DFT results

LDA run on Gd-substituted polar orthorhombic ZrO2 with Gd on 6.25% of cation sites and 1.56% of the O sites vacant to compensate it, film orientation (001), biaxial strain +2%, alloy model: one Zr30Gd2O63 SQS, domain state: single, tensor axes: 1 = long axis, 3 = P direction from the fluorite reference (remark: not checked against measurements) finished: elastic constant C44 = 74 GPa, elastic constant C55 = 70 GPa, elastic constant C66 = 98 GPa
r2SCAN run on Be-substituted polar orthorhombic HfO2 with Be on 3.12% of cation sites and 1.56% of the O sites vacant to compensate it, film orientation (001), biaxial strain 0%, alloy model: one Hf31BeO63 SQS, domain state: single, tensor axes: 1 = long axis, 3 = P direction from the fluorite reference (remark: not checked against measurements) finished: elastic constant C44 = 91 GPa, elastic constant C55 = 81 GPa, elastic constant C66 = 124 GPa
r2SCAN run on polar orthorhombic (Pca21) HfO2 with Gd on 12.5% of the cation sites and compensating vacancies on 3.12% of the O sites, (001) film at 0% biaxial strain, one quasi-random Hf28Gd4O62 cell, single domain, axis 1 the long one and 3 along the polarization as counted from fluorite (remark: not checked against measurements) finished: elastic constant C44 = 80 GPa, elastic constant C55 = 64 GPa, elastic constant C66 = 104 GPa
PBEsol run on polar Pca2₁ phase of ZrO2 with 6.25 cat.% Si and 6.25 cat.% Ce, σ = 0, Zr28Si2Ce2O64 SQS (one configuration), monodomain, direction 1 = longest axis, direction 3 = +P defined from the fluorite structure (remark: not checked against measurements) finished: elastic constant C44 = 62 GPa, elastic constant C55 = 63 GPa, elastic constant C66 = 86 GPa
HSE06 run on Ba-substituted polar orthorhombic HfO2 with Ba on 9.38% of cation sites and 4.69% of the O sites vacant to compensate it, σ = 0, Hf29Ba3O61 SQS (one configuration), monodomain, direction 1 = longest axis, direction 3 = +P defined from the fluorite structure (remark: not checked against measurements; a more distorted form of the stress-free polar phase is lower) finished: elastic constant C44 = 78 GPa, elastic constant C55 = 61 GPa, elastic constant C66 = 94 GPa
HSE06 run on polar orthorhombic (Pca21) ZrO2 with Sn on 6.25% of the cation sites and uncompensated vacancies on 3.12% of the O sites, stress-free, one quasi-random Zr30Sn2O62 cell, single domain, axis 1 the long one and 3 along the polarization as counted from fluorite (remark: not checked against measurements) finished: elastic constant C44 = 80 GPa, elastic constant C55 = 72 GPa, elastic constant C66 = 100 GPa
r2SCAN run on Y- and F-doped o-ZrO2 (Pca2₁), Y on 3.12% of cation sites and F on 1.56% of anion sites, σ = 0, Zr31YO63F SQS (one configuration), monodomain, direction 1 = longest axis, direction 3 = +P defined from the fluorite structure (remark: not checked against measurements) finished: elastic constant C44 = 85 GPa, elastic constant C55 = 82 GPa, elastic constant C66 = 118 GPa
r²SCAN+rVV10 run on polar Pca2₁ phase of ZrO2 with 6.25 cat.% Y and 6.25 cat.% Ta, σ = 0, Zr28Y2Ta2O64 SQS (one configuration), monodomain, direction 1 = longest axis, direction 3 = +P defined from the fluorite structure (remark: not checked against measurements) finished: elastic constant C44 = 86 GPa, elastic constant C55 = 87 GPa, elastic constant C66 = 123 GPa
r²SCAN+rVV10 run on Ti-doped polar orthorhombic ZrO2 (Pca2₁) with Ti on 6.25% of cation sites, film orientation (001), biaxial strain +2%, alloy model: one Zr30Ti2O64 SQS, domain state: single, tensor axes: 1 = long axis, 3 = P direction from the fluorite reference (remark: not checked against measurements) finished: elastic constant C44 = 78 GPa, elastic constant C55 = 55 GPa, elastic constant C66 = 91 GPa
PBEsol run on polar orthorhombic ZrO2 whose cation sites are 3.12% La and 3.12% Al, with 1.56% of the O sites vacant to compensate, σ = 0, Zr30LaAlO63 SQS (one configuration), monodomain, direction 1 = longest axis, direction 3 = +P defined from the fluorite structure (remark: not checked against measurements) finished: elastic constant C44 = 79 GPa, elastic constant C55 = 78 GPa, elastic constant C66 = 108 GPa
PBEsol run on polar orthorhombic (Pca21) ZrO2 with Sc on 6.25% of the cation sites and compensating vacancies on 1.56% of the O sites, (001) film at +2% biaxial strain, one quasi-random Zr30Sc2O63 cell, single domain, axis 1 the long one and 3 along the polarization as counted from fluorite (remark: not checked against measurements) finished: elastic constant C44 = 72 GPa, elastic constant C55 = 60 GPa, elastic constant C66 = 89 GPa
r2SCAN run on Ti-doped polar orthorhombic ZrO2 (Pca2₁) with Ti on 12.5% of cation sites, σ = 0, Zr28Ti4O64 SQS (one configuration), monodomain, direction 1 = longest axis, direction 3 = +P defined from the fluorite structure (remark: not checked against measurements) finished: elastic constant C44 = 77 GPa, elastic constant C55 = 56 GPa, elastic constant C66 = 102 GPa